| formula | case | method | remark | result |
|---|---|---|---|---|
| S substituting for Ti at the coincidence interface of C54 TiSi2(001) with two sheets of graphene | most stable site, one solute atom per 0.59 nm², matched at 1:4 surface cells, rotated by 0.1°, graphene strained by -2.8% and -3.4%, with a the shortest axis and c the longest | r²SCAN+rVV10 | an idealized interface, with no sites tried inside the graphene | r_min(S–Si) measured from the solute 2.32 Å; r_min(S–Ti) measured from the solute 2.43 Å; r_min(S–C) measured from the solute 3.10 Å; Bader charge of the sulfur solute -1.15 e; S solute Voronoi volume 18.2 Å³ |
| S at the Cu(111)‖3C-SiC(111) coincidence interface, SiC being Si-terminated | most stable site, one solute atom per 0.72 nm², matched at 13:9 surface cells, rotated by 13.9°, SiC strained by -1.4% and -1.4% | r2SCAN | an idealized interface, with no sites tried inside the SiC | r_min(S–Si) measured from the solute 2.20 Å; r_min(S–Cu) measured from the solute 2.53 Å; Bader charge of the sulfur solute -1.07 e; magnetic moment of the S solute (Hirshfeld) 0.00 μB; S solute Voronoi volume 13.2 Å³ |
| S substituting for Co at the coincidence interface of Si-terminated CoSi2(111) with N-terminated wurtzite AlN(000-1) | most stable site, one solute atom per 1.10 nm², matched at 9:13 surface cells, rotated by 13.9°, AlN strained by 0.7% and 0.7% | r2SCAN | an idealized interface, with no sites tried inside the AlN | r_min(S–Si) measured from the solute 2.16 Å; r_min(S–Co) measured from the solute 2.27 Å; r_min(S–Al) measured from the solute 2.88 Å; r_min(S–N) measured from the solute 2.94 Å; Bader charge of the sulfur solute -1.29 e; S solute Voronoi volume 15.5 Å³ |
| S-for-Co substitution at the CSL interface of CoAl(110) and 3C-SiC(111) (Si-terminated) | most stable site, one solute atom per 0.90 nm², matched at 8:11 surface cells, rotated by 12.4°, SiC strained by 3.1% and -3.3% | r2SCAN | an idealized interface, with no sites tried inside the SiC; the host has moments that may be an artifact; the interface was relaxed in a higher electronic state | r_min(S–Si) measured from the solute 2.11 Å; r_min(S–Al) measured from the solute 2.21 Å; r_min(S–Co) measured from the solute 2.24 Å; r_min(S–C) measured from the solute 2.88 Å; Bader charge of the sulfur solute -1.70 e; magnetic moment of the S solute (Hirshfeld) 0.00 μB |
| S-for-Ni substitution at the Σ5 (210)[001] STGB of fluorite NiSi2 | most stable site, one solute atom per 1.30 nm² | r2SCAN | - | r_min(S–Si) measured from the solute 2.14 Å; S solute Voronoi volume 17.5 Å³ |
| S substituting for Co at the coincidence interface of Si-terminated CoSi2(111) with N-terminated WC-type TaN(0001) | most stable site, one solute atom per 0.86 nm², matched at 7:12 surface cells, rotated by 10.9°, TaN strained by -2.2% and -2.2% | r2SCAN | an idealized interface, with no sites tried inside the TaN; a lower structure may exist; the clean interface may be only metastable | r_min(S–Si) measured from the solute 2.31 Å; r_min(S–N) measured from the solute 2.74 Å; Bader charge of the sulfur solute -1.41 e; S solute Voronoi volume 14.0 Å³ |
| W-site S at the commensurate WSi2(110)/TaN(0001) heterointerface, with tetragonal WSi2 and Ta-terminated TaN of WC type | most stable site, one solute atom per 0.71 nm², matched at 4:9 surface cells, rotated by 0.2°, TaN strained by 3.1% and 2.3% | r2SCAN | an idealized interface, with no sites tried inside the TaN | r_min(S–Si) measured from the solute 2.15 Å; r_min(S–Ta) measured from the solute 2.31 Å; Bader charge of the sulfur solute -1.37 e; S solute Voronoi volume 14.9 Å³ |
| S-for-Ru substitution at the CSL interface of RuAl(110) and 3C-SiC(111) (Si-terminated) | most stable site, one solute atom per 1.64 nm², matched at 13:20 surface cells, rotated by 16.1°, SiC strained by 0.8% and -1.3% | r2SCAN | an idealized interface, with no sites tried inside the SiC; the host has moments that may be an artifact | r_min(S–Si) measured from the solute 2.14 Å; r_min(S–Ru) measured from the solute 2.40 Å; r_min(S–Al) measured from the solute 2.40 Å; Bader charge of the sulfur solute -1.49 e; magnetic moment of the S solute (Hirshfeld) 0.00 μB; S solute Voronoi volume 15.9 Å³ |
| S substituting for Ni at the coincidence interface of Pnma NiSi(010) with two sheets of graphene | most stable site, one solute atom per 1.13 nm², matched at 4:21 surface cells, rotated by 12.6°, graphene strained by 2.4% and 1% | r²SCAN+rVV10 | an idealized interface, with no sites tried inside the graphene | r_min(S–Si) measured from the solute 2.18 Å; r_min(S–Ni) measured from the solute 2.22 Å; r_min(S–C) measured from the solute 2.89 Å; Bader charge of the sulfur solute -1.19 e; S solute Voronoi volume 18.1 Å³ |
| S substituting Co at the coincidence heterointerface of B20-structure CoSi(001) with O-terminated α-quartz SiO2(0001) | most stable site, one solute atom per 1.54 nm², matched at 8:7 surface cells, rotated by 0°, SiO2 strained by 2.9% and 1.8% | r2SCAN | an idealized interface, with no sites tried inside the SiO2; the partner has distorted; the host has moments that may be an artifact; the interface was relaxed in a higher electronic state | r_min(S–Si) measured from the solute 2.10 Å; r_min(S–Co) measured from the solute 2.30 Å; r_min(S–O) measured from the solute 2.80 Å; Bader charge of the sulfur solute -1.23 e; S solute Voronoi volume 18.2 Å³ |
| S_Ti substitutional defect at the (113) twin boundary in C54-type TiSi2 | most stable site, one solute atom per 0.72 nm², with a the shortest axis and c the longest | r2SCAN | - | r_min(S–Si) measured from the solute 2.42 Å; r_min(S–Ti) measured from the solute 2.47 Å; Bader charge of the sulfur solute -1.12 e; S solute Voronoi volume 16.5 Å³ |
| S substituting for Mo at the coincidence interface of tetragonal MoSi2(110) with Ti(0001) | most stable site, one solute atom per 0.71 nm², matched at 4:9 surface cells, rotated by 0.1°, Ti strained by 2.8% and 2.5% | r2SCAN | an idealized interface, with no sites tried inside the Ti | r_min(S–Si) measured from the solute 2.27 Å; r_min(S–Ti) measured from the solute 2.55 Å; r_min(S–Mo) measured from the solute 2.76 Å; S solute Voronoi volume 15.8 Å³ |